Simulation summary

Within HSE06, H_i in the interface region of Al2O3 on As-terminated GaAs(001) (defect 1.0 Å deep in GaAs from its bottom As-terminated (001) face (interface 2, with Al2O3), +1 state bonded to 1 As, -1 state to 1 As) (remark: one site in one model; shallow levels aren't counted) is found to have a thermodynamically stable charge state for EF at the GaAs valence band maximum of 1 e and a most stable defect charge when the Fermi energy is at the bottom of the GaAs conduction band of -1 e.
The reaction O-SiH(NMe2)(OH)* + H2O → O-SiH(OH)2* + HNMe2 (co-reactant's ligand exchange; following O-H* + SiH(NMe2)3 → O-SiH(NMe2)2* + HNMe2 and then O-SiH(NMe2)2* + H2O → O-SiH(NMe2)(OH)* + HNMe2; the grafted Si is bonded to one O of the surface) on (101) surface of α-cristobalite SiO2 with 4.9 Q³ silanols per nm² (1.63 nm² supercell) was studied in transition-state theory on RPBE//r²SCAN+rVV10 (remark: r2SCAN+rVV10 missed its lab check on barriers; a higher saddle may lie on the way), where its log_10 r for barrier crossing from the gas phase (r in s⁻¹ per unoccupied site, p = 1 Torr, T = 100 °C) equals -5.2, its log_10 r for barrier crossing from the gas phase (r in s⁻¹ per unoccupied site, p = 1 Torr, T = 200 °C) equals -3.8, its log_10 r for barrier crossing from the gas phase (r in s⁻¹ per unoccupied site, p = 1 Torr, T = 300 °C) equals -2.8, its log_10 r for barrier crossing from the gas phase (r in s⁻¹ per unoccupied site, p = 1 Torr, T = 400 °C) equals -2.2, its log10 of the rate constant (s⁻¹) for reaction from the adsorbed state at 100 °C equals 0.4 and its log10 of the rate constant (s⁻¹) for reaction from the adsorbed state at 200 °C equals 2.9.
Within PBE0-D3(BJ)//ωB97X-D3(BJ), the gas-phase dissociation AsMe2(OSiMe3) → AsMe2 + OSiMe3 (remark: not checked against measurements) is found to have a bond strength (BDE, 0 K) of 3.60 eV.
Within r2SCAN, a germanium–hydrogen defect pair (Ge_Si–H_i) in beta-silicon nitride in No. 176 (total magnetic moment 0 μB for q = +1 and 1 μB for q = 0) (remark: it has rearranged away from the named sites; one charge is never the lowest (negative U); one vibration describes it poorly; such values missed their lab check) is found to have a dimensionless Huang–Rhys coupling constant S for the defect relaxing in charge state +1 from its charge 0 geometry of 65, an effective phonon energy ħΩ in charge state +1, along the +1/0 configuration coordinate of 44 meV and an effective phonon energy ħΩ in charge state 0, along the +1/0 configuration coordinate of 41 meV.
The reaction Hf* + 4 F* + 3 SiCl4(g) → Hf vacancy + HfFCl3(g) + 3 SiFCl3(g) at a top Hf atom (originally bonded to 6 F; already out on the surface, 6.3 Å from its lattice site) on HfO2(-111) (monoclinic, fluorinated surface, 18.3 F/nm²) (with surface reconstruction, 1.31 nm² surface cell) was studied in ωB97M-V//r²SCAN+rVV10 (remark: r2SCAN+rVV10 missed its lab check on which materials etch; the surface has many rebuilt forms, and lower ones may exist; the surface is metastable, as it has a lower form), where its ΔE_rxn per atom removed (overall reaction) equals 1.58 eV.
Within RPBE+D4, Co at the coherent Cu(111)–2 ML h-BN interface (areal solute density 1/0.66 nm⁻², commensurate 1:1 surface cells, θ = 0°, ε(BN) = 0.7%, 0.7%) (remark: the same calculation in r2SCAN missed its lab check; an idealized interface, with no sites tried inside the BN; its dispersion energy is unsure; its electronic state is unsure; includes a transfer of charge that parted faces wouldn't have) is found to have an effect of solute on work of separation, per solute atom, Rice-Wang (positive = cohesion-enhancing, negative = embrittling), BN-side fracture surface carrying the solute of 3.76 eV.
a parallel bilayer of MoSi2N4 sliding from AbBcBbA BcCaCcB to AbBcBbA CaAbAaC stacking (vertical pressure Pz = 4 GPa, site labels in bottom-up order, uppercase anions) was studied in LDA (remark: not checked against measurements), where its lattice const. (fixed to the 1L value) equals 2.878 Å, its change in the electrostatic potential step (top vacuum minus bottom vacuum) equals -556.1 mV, its 2D ferroelectric polarization (half the magnitude of the out-of-plane dipole change per area on switching) equals 2.462 pC/m, its sliding energy barrier equals 25.27 meV per unit cell, its lateral sliding barrier divided by the in-plane cell area equals 3.522 meV Å⁻² and its interlayer shear strength equals 1059 MPa.
Within r2SCAN, an O atom (bonded to 2 Ga and 1 Zn; 2.91 Å from the defect) at interstitial H (charge -1; as a hydroxyl; nearest metals Zn at 2.2 Å, Ga at 2.6 Å, Ga at 2.7 Å, Ga at 2.8 Å and Ga at 2.9 Å) in amorphous gallium-zinc oxide (5:1 Ga:Zn) (remark: such values missed their lab check; a learned potential made the glass; metals trap two of the electrons; includes a lasting rearrangement of the glass) is found to have a NQCC C_Q for ¹⁷O of 5.36 MHz and a quadrupole asymmetry parameter η of 0.22.